First-principles data

Task: estimate the GGA-PBEsol result for RbLiWO4 (space group I-4) (-1.2% uniaxial strain along [001]).
Answer: volume per atom 18.4 Å³ per atom